{"formula": "amorphous In-Ga mixed oxide with a molar In-to-Ga ratio of 1:2", "case": "O atom (neighbours Ga at 1.84 Å (which has 4 O), Ga at 1.92 Å (5 O), Ga at 1.98 Å (6 O)), pristine structure from quench run 4, 1 eV line broadening, absolute energy scale set by the measured peak of ZnO", "xc": "r²SCAN with half a core hole", "remark": "such values missed their lab check; a learned potential made the glass", "O K-edge absorption onset at a cross section of 0.25 Mb [eV]": 532.95, "spectral centroid E_c of the oxygen K-edge absorption in the range 528 to 548 eV [eV]": 539.39, "E_peak (O K-edge XAS, peak 1 of 3) [eV]": 535.0, "O K-edge NEXAFS peak energy (2nd peak out of 3) [eV]": 541.0, "energy of the 3rd of 3 peaks in the O K-edge XAS spectrum [eV]": 545.0}
{"formula": "amorphous indium gallium zinc oxide with an atomic ratio of In:Ga:Zn = 10:1:1", "case": "O atom (neighbours Zn at 2.12 Å (which has 4 O), In at 2.15 Å (5 O), In at 2.15 Å (6 O), In at 2.18 Å (5 O)), pristine structure from quench run 7, 1 eV line broadening, absolute energy scale set by the measured peak of ZnO", "xc": "r²SCAN with a full core hole", "remark": "such values missed their lab check; a learned potential made the glass", "O K-edge absorption onset at a cross section of 0.25 Mb [eV]": 531.66, "spectral centroid E_c of the oxygen K-edge absorption in the range 528 to 548 eV [eV]": 538.28, "E_peak (O K-edge XAS, peak 1 of 3) [eV]": 533.3, "O K-edge NEXAFS peak energy (2nd peak out of 3) [eV]": 538.0, "energy of the 3rd of 3 peaks in the O K-edge XAS spectrum [eV]": 546.4}